Calculated properties

We ran r2SCAN+rVV10 on planar-constrained hexagonal h-GaN with 8.33% of the cations replaced by Ca and 8.33% by Si (lattice-matched in plane to wurtzite (0001), biaxially strained by -2%, one SQS supercell (Ga$_{40}$Ca$_4$Si$_4$N$_{48}$)) and found that its effective coordination number (ECN) of Ga is 3.3, its d$_{mean}$(Ga), bond length is 1.858 angstrom, its effective coordination number (ECN) of Ca is 3.9, its d$_{mean}$(Ca), bond length is 2.209 angstrom, its effective coordination number (ECN) of Si is 3.6 and its d$_{mean}$(Si), bond length is 1.733 angstrom.